[r2SCAN] rhombohedral (R3m) InGaZnO4 in which 6.25% of the Zn is replaced by Ti ([Ti] = 7.7×10²⁰ cm⁻³), Ga/Zn layer-ordered crystal, periodic neutral dopants, pristine r2SCAN cell, no SOC (remark: not checked against measurements): mean energy of the lowest Ti d level in the conduction band (above the valence band edge) = 3.50 eV, bottom of the lowest Ti d level in the conduction band (above the valence band edge) = 3.41 eV, top of the lowest Ti d level in the conduction band (above the valence band edge) = 3.54 eV, filling of the lowest Ti d level in the conduction band = 0.0 %, share on Ti of the lowest Ti d level in the conduction band = 69 %